ordered In0.5Al0.5N (#33), N antisite on the Al site | r2SCAN with HSE06 band edges | unpaired electrons (charge +2) 0.00 | unpaired electrons (charge +1) 1 | unpaired electrons (charge 0) 0.00
Nb2Ir2GaSb (#122), H interstitial | HSE06 hybrid DFT | transition level above valence band (+1/0) 0.97 eV | transition level below conduction band (+1/0) 0.00 eV
Au2AgAl (#123), (001)-oriented surface, terminated by a half layer of Ag, with Au beneath | r2SCAN meta-GGA | outer atoms move out from slab middle (Ag) -0.27 Å
BaLa2NiO5 (#71), (010)-oriented surface, terminated by 2 O, with BaLa2NiO beneath | r2SCAN+U | moment within spheres of topmost atoms (Ni) 1.56 μB
zircon ScVO4, vanadium antisite on the Sc site | DD-RSH-CAM (remark: further charges may be stable) | zero phonon line (electron capture at charge +1) 3.74 eV | relaxation energy (electron capture at charge +1) 1.07 eV | mean phonon energy (electron capture at charge +1) 97 meV | classical barrier to nonradiative capture (electron capture at charge +1) 1.66 eV | emission peak if radiative (electron capture at charge +1) 2.67 eV | emission width at 300 K (electron capture at charge +1) 0.78 eV
Y3Cu3Sb4 (#220), Mg atom occupying an Y lattice site | r2SCAN with HSE06 band edges | transition level above valence band (0/-1) 0.01 eV | transition level below conduction band (0/-1) 0.61 eV
Ti6Ga2O (#225), (111)-oriented surface, terminated by a half layer of O, with Ti3Ga beneath, from the bulk band edges | HSE06 hybrid DFT | electron affinity 4.33 eV
m-ZrO2, Si atom occupying a Zr lattice site paired with a F interstitial | HSE06 hybrid DFT (remark: some electrons of Si_Zr–F_i(-3) may be the host's own; Si_Zr–F_i can rearrange into a lower defect; shallow levels aren't counted) | lowest stable charge -3 e
HfSiO4 (#141), Nd atom occupying a Hf lattice site, growth conditions giving the lowest defect formation energy | r2SCAN with HSE06 band edges (remark: further charges may be stable) | formation energy with Fermi level at valence band top (charge +1) 3.60 eV | formation energy with Fermi level at valence band top (charge 0) 3.01 eV | formation energy with Fermi level at valence band top (charge -1) 3.84 eV
Sr3GaN3 (P63/m), interstitial Ga, in the growth that favours it most | r2SCAN with HSE06 band edges (remark: further charges may be stable) | formation energy with Fermi level in mid gap 2.05 eV
CdIn4As4S (#160), (11-20)-oriented surface, CdIn4As4S-terminated, with CdIn4As4S beneath | r2SCAN+rVV10 | tensile surface stress averaged over directions 0.4 N/m
CaZn1.2Ni3.8 (#191), random alloy | r2SCAN meta-GGA | formation energy -0.17 eV/atom